CrCo4 (I4/m) by GGA-PBEsol (remark: doubtful) -> cell parameter a 5.475 Å, cell length c 3.438 Å, mass per unit volume 9.273 g/cm^3, nearest-neighbor distance averaged over all atoms 2.437 Å, minimum interatomic distance 2.436 Å
ScGa2AlN4 (Cmmm), Ge substituting for Ga, 1 in 8 by AM05 -> calculated energy gap between occupied and unoccupied states 0.000 eV
rhombohedral ZnRh3Sr2 (R-3m), neutral Zn vacancy, periodic cell with 24 atoms by TM -> density of states within about 0.4 eV of the Fermi energy 1.010 states/eV per atom
orthorhombic Pt3Rh (Fmmm) by MACE-MPA-0 (machine-learned potential) -> volume 15.3 Å3/atom
tetragonal ordered LaSe0.8S0.2 (I4/mmm), (110)-oriented surface, film 12.0 angstroms in thickness by DFT-LDA -> work function Φ 2.78 eV
ScGe2Sb3Te8 (Cm), sheet, 1 layer by r²SCAN -> calculated E_g 0.15 eV
Sc14HfTi (Amm2), neutral Sc vacancy (site 1 of 7), 32-atom cell, from the pure elements by BEEF-vdW -> defect formation energy 1.80 eV
Fe2Co2Al (R-3m), (0001) surface, 12.4 Å film by GGA-PBEsol -> surface energy 2.80 J/m^2
BeTlSbCl6 (P3) by HSE12s -> calculated E_g 4.70 eV
FeCo5Ni12 (Cmmm) by BEEF-vdW -> density of states within about 0.4 eV of the Fermi energy 1.075 states/eV per atom, DOS spin polarization near E_F -66.79 %, maximum local spin moment 2.686 μB
monoclinic CoCl3 (C2/m), nanosheet, layer count 1 by GLLB-SC -> calculated E_g 2.54 eV
monoclinic Ga2Si2O7 (C2/m) by r²SCAN -> average electron effective mass 0.40 m0
cubic GaCuZr (F-43m), substitutional Hf impurity at the Zr site, site fraction 1/8 by HSE -> energy of substitution 0.27 eV
D019 Co3W (P63/mmc), substitutional Zn impurity at the W site, 16.7% Zn doping by TM -> density of states within about 0.4 eV of the Fermi energy 0.932 states/eV per atom, DOS spin polarization near E_F -16.53 %, total spin magnetic moment of the cell 9.013 μB, maximum local spin moment 0.664 μB
trigonal Zn3AuPt2Y3 (P31m) by r2SCAN+rVV10 -> density of states within about 0.4 eV of the Fermi energy 0.615 states/eV per atom
orthorhombic FeV5C2 (Pmn21) by SevenNet-0 (machine-learned potential) -> volume 10.7 Å3/atom
Mo2CoNi2Si4 (P-3m1), (10-10) surface, 6.5 Å film by GGA-PBEsol -> surface energy 2.05 J/m^2
ZnAlNO (Pca21), (100) surface, 13.7 Å film by LDA+U -> ionization energy 5.83 eV
cubic Pt2Pu (Fd-3m), neutral Pu-on-Pt antisite, periodic cell with 24 atoms by HISS -> density of states within about 0.4 eV of the Fermi energy 0.385 states/eV per atom, DOS spin polarization near E_F 18.05 %, total spin magnetic moment of the cell 47.59 μB, maximum local spin moment 4.971 μB
monoclinic FeSbSe (P21/c), (010)-oriented surface, film 12.1 angstroms in thickness by r²SCAN -> EA 4.59 eV
Au4GaSnSb2 (I4/mmm), (100) surface, 5.6 Å film by HISS -> work function Φ 4.55 eV
orthorhombic Ga3Ir4TaCa2 (C222), substitutional Si impurity at the Ga site (4-fold site), site fraction 1/9 by vdW-DF2 -> energy of substitution -0.19 eV
rhombohedral GaZnAg2Ca4 (R-3m) by GGA-PBEsol -> lowest optical phonon frequency at Γ (imaginary shown as negative) 58.95 cm⁻¹
Mg2Cd2ZnS5 (Cm) by r2SCAN+SOC -> average electron effective mass 0.23 m0